First-principles data

Au2 La1 Zn2 (I4/mmm, #139), v_Au^× center, 25-atom supercell, elemental reference states; r2SCAN-L (remark: doubtful: it includes the strain energy of another functional's geometry); ΔEf 1.34 eV
L12-ordered Fe3Pt, Hf_Fe center, 1-in-24 replacement; HSE06 hybrid DFT (remark: doubtful: the cells may differ in a second way, such as a distortion that only some of them made, so their differences needn't come from the stated change); electronic DOS in a window of about ±0.4 eV centered on the Fermi energy 0.354 states/eV per atom; DOS spin polarization near EF -45.14 %; total magnetic moment per cell 72.8 μ_B; maximum local spin moment 3.476 μ_B
In1 O6 Sb1 Sr2 (C2/m, #12), v_O^× center (4-fold site), 30-atom supercell, elemental reference states; HSE06 hybrid DFT (remark: doubtful: it includes the strain energy of another functional's geometry); ΔEf 3.90 eV
Cl1 F3 Pd1 Rb2 (Amm2, #38), (110) surface plane, 5.3 Å slab; HSE06 hybrid DFT; calculated smallest valence-to-conduction band gap at the same k-point 3.648 eV
Cd4 Mg2 Se3 Te3 (Cm, #8), v_Mg^× center (next to 3 Se and 1 Te), 36-atom supercell, elemental reference states; HSE06 hybrid DFT (remark: doubtful: it includes the strain energy of another functional's geometry); ΔEf 5.18 eV
Ga1 Sb1 Se1 Te2 (Cm, #8); rev-vdW-DF2 (remark: doubtful: a reported test of magnetic order or of stability may not show what is said of it); volume per atom 30.5 A^3/atom
Ba4 Bi1 O1 P1 (I4mm, #107), Se_Bi center, 1-in-5 replacement; HSE06 hybrid DFT; substitution energy E_sub -0.82 eV
Ge1 Si5 (P2/c, #13), (001) surface plane, 12.3-Å-thick slab passivated with hydrogen; sX-LDA; valence band maximum below the vacuum level 5.35 eV
Ag2 Au3 In3 (P63/mcm, #193), Cd_Ag center, 1-in-8 replacement; BEEF-vdW (remark: doubtful: it includes the strain energy of another functional's geometry); substitution energy E_sub -0.05 eV
Hf6VSb2 (P31m), neutral C interstitial, 27-atom cell; DFT (PBEsol); electronic DOS in a window of about ±0.4 eV centered on the Fermi energy 0.728 states/eV per atom
As3 Ba2 Pd4 Zn1 (P-4m2, #115), As_Pd^× center (site 1 of 3), 30-atom supercell, elemental reference states; OFR2 (remark: doubtful: it includes the strain energy of another functional's geometry); ΔEf 1.14 eV
Al3 Au1 Sc2 (R-3m, #166); r2SCAN+SOC; electronic DOS in a window of about ±0.4 eV centered on the Fermi energy 0.647 states/eV per atom
Al1 As1 In1 Sb1 (P3m1, #156), In_As^× center (next to 1 Al and 3 In), 32-atom supercell, elemental reference states; DFT-LDA (remark: doubtful: it includes the strain energy of another functional's geometry); ΔEf 1.89 eV
Au5 Sb2 Sn2 (C2/m, #12), (010) surface plane, 6.7 Å slab; HSE06 hybrid DFT (remark: doubtful: the cells may differ in a second way, such as a distortion that only some of them made, so their differences needn't come from the stated change); work function φ 4.43 eV
Ag4 Al2 La1, (100)-oriented film, about 10 Å thick, orientation given in the ordered crystal's axes, with gold in place of the outermost silver; HSE06 hybrid DFT; work function φ 4.10 eV
Zr5RuFe4 (P4/mmm), (110) surface, 6.7 Å film; HSE06 hybrid DFT (remark: doubtful: it includes the strain energy of another functional's geometry); surface energy σ 1.70 J/m2
Ca2 Pd3, (110)-oriented film, roughly 9 Å in thickness, outermost Ca sites occupied by Sr; optPBE-vdW; electronic DOS in a window of about ±0.2 eV centered on the Fermi energy 0.434 states/eV per atom
Hf1 N4 Sc1 Zr2 (P2/m, #10), Hf_Sc^× center, 32-atom supercell, elemental reference states; r2SCAN+SOC (remark: doubtful: it includes the strain energy of another functional's geometry); ΔEf 0.78 eV
Ir2RhAl8 (Immm), (001) surface, 5.7 Å film; r2SCAN+SOC; work function φ 4.68 eV
B2 La2 N3 Ni2 Y1 (I4/mmm, #139), (100) surface plane, 3.6 Å slab; r2SCAN+rVV10; surface energy σ 1.69 J/m2
Cu4 Mg1 Sc2 Y1 (R-3m, #166), v_Sc^× center, 32 atoms per supercell; DFT (PBEsol); mean outward displacement of first-shell atoms from the defect site -0.077 angstrom; maximum host-atom displacement 0.674 angstrom
Ag1 Ca2 (I4/mmm, #139), (100) surface plane, 3.7 Å slab; r2SCAN meta-GGA; work function φ 3.27 eV
Hf2 Rh1 V3 (R-3m, #166), Va_V^× center, 24-atom supercell, elemental reference states; r2SCAN+SOC (remark: doubtful: it includes the strain energy of another functional's geometry); ΔEf 3.00 eV
Cd3 Se1 Te4 Zn2 (I-4m2, #119), (100) surface plane, 4.4 Å slab; HSE06 hybrid DFT; calculated bandgap 2.44 eV
HPbOI (C2/m), sheet, 3 layers; DFT-LDA; EA 4.00 eV
C1 Fe1 P1 Ru1 Sc1 (Cmc21, #36); DFT (PBEsol); ΔEf -0.71 eV atom⁻¹
BaGaAl (P-6m2), (11-20) surface, 13.3 Å film; r2SCAN+D3(BJ)-ATM; work function φ 3.17 eV
Ga1 In1 Sr1 Zn2 (I4mm, #107); HISS; electronic DOS in a window of about ±0.4 eV centered on the Fermi energy 0.297 states/eV per atom
Al2 Mg1 Se4, free-standing 2D crystal; HSE06 hybrid DFT; calculated widest band gap in the vicinity of the Fermi level 2.230 eV; calculated electronic gap between occupied and empty levels 2.230 eV
As1 C1 Ti2 (R-3m, #166), (11-20) surface plane, 4.8 Å slab; DFT-LDA; electronic DOS in a window of about ±0.2 eV centered on the Fermi energy 0.586 states/eV per atom
Cs2WO2F4 (C2/m); HSE06 hybrid DFT; calculated bandgap 4.23 eV
Mg1 Rb1 Sb1 (P4/nmm, #129); DFT (PBEsol); volume per atom 33.3 A^3/atom